Within r²SCAN, an O atom (bonded to 2 In and 2 Zn at 1.87 to 2.22 Å) in amorphous InGaZnO4 generated with a cooling rate of 270 K/ps (quenched, defect-free, sample ID 3) (remark: such values missed their lab check; a learned potential made the glass) is found to have a quadrupole coupling C_Q of ¹⁷O of -1.80 MHz and a field-gradient asymmetry η of 0.43.
An N atom (in C6H20AlN3; bonded to 2 C and Al) of reacted Al(NMe2)3 (turned into C6H20AlN3 (with H2 from the slab, on O)) on amorphous SiO2 with 4.1 OH per nm² (coverage 0.69 per nm²) was studied in r2SCAN ΔSCF on r2SCAN+rVV10 geometries (remark: its lab check passed, but had no case like this; one small patch, and a learned potential made the glass; the surface is metastable, as it has a lower form; other products may be lower), where its core-level N 1s binding energy (from the vacuum level of the adsorbate-free surface, calibrated to one measured line) equals 403.63 eV.